Calculated properties

Q: What does r2SCAN+rVV10 give for the etch step H(g) → H (on its neighbour Ge), with none of the surface's bonds parted (the first reaction of H• near the Ge-Ge back bond of (*Ge)3GeCl) on Ge(111) with one Cl on each top Ge atom (1.25 nm² slab cell)?
A: The zero-point correction to the adsorption energy before reaction is 0.03 eV and the zero-point correction to the reaction energy (from the separated reactants to the product) is 0.15 eV.

Q: What does r2SCAN+rVV10 give for the reaction O-Hf(NEtMe)3* + O3 → O-Hf(NEtMe)2(NMeCHMe-OOOH)* (oxidant's insertion; following O-H* + Hf(NEtMe)4 → O-Hf(NEtMe)3* + HNEtMe; the grafted Hf is bonded to two O of the surface) on hydroxylated monoclinic HfO₂(-111) surface with terminal and bridging OH densities of 2.3 and 2.3 nm⁻², respectively (in-plane supercell area 1.31 nm²) (remark: an electron probably moves on adsorption; its electronic state is in doubt; other bonds change too; the surface has already gained unpaired spins)?
A: The zero-point correction to the adsorption energy before reaction is 0.05 eV.